Compound; System; Functional; ⁹¹Zr nuclear quadrupole coupling constant (NQCC) [MHz]; net spin within the atom's Voronoi cell [electrons]
monoclinic zirconium(IV) oxide; fluorine on the oxygen site paired with interstitial fluorine, charge +1, spin 1/2, on the O site with 3 Zr at a mean 2.09 Å, about C1 symmetry, nucleus: Zr with 7 O at 2.06 to 2.27 Å, 2.16 Å from the atom with the most spin; DD-PBE0 on HSE06 geometries; 17.8; -0.015